Q: What does r²SCAN+rVV10 give for Na3Mg2UTe6 (C2/m, monoclinic)?
A: The energy of formation is -1.04 eV/atom.

Q: What does r²SCAN+U give for LiAgMnCl6 (P-31c, trigonal)?
A: The energy of formation is -1.16 eV/atom.

Q: What does r²SCAN+rVV10 give for Ba2AgAs (R-3m)?
A: The energy of formation is -0.80 eV/atom.

Task: estimate the r²SCAN+rVV10 result for Tl2GaAlS4 (I-4).
Answer: energy of formation -0.85 eV/atom

Q: What does r²SCAN give for Y2Zn2Al (P4/mbm, tetragonal)?
A: The energy of formation is -0.44 eV/atom.

Task: estimate the r²SCAN+rVV10 result for K2PmPuTe4 (P2/m, monoclinic).
Answer: energy of formation -1.57 eV/atom

Q: What does r²SCAN give for TiTa3Nb6 (P21/m)?
A: The energy of formation is 0.02 eV/atom.

Q: What does r²SCAN+rVV10 give for Cu2HfS3 (P2_1/m, monoclinic)?
A: The energy of formation is -0.93 eV/atom.

Q: What does r²SCAN give for EuH2 (P63/mmc)?
A: The energy of formation is -0.65 eV/atom.

Task: estimate the r²SCAN+U+rVV10 result for K2LiVBr6 (C2/m, monoclinic).
Answer: energy of formation -1.57 eV/atom

Task: estimate the r²SCAN result for LaPdCu4 (F-43m, cubic).
Answer: energy of formation -0.26 eV/atom

Task: estimate the r²SCAN result for Ta3IrN (Cmcm).
Answer: energy of formation -0.83 eV/atom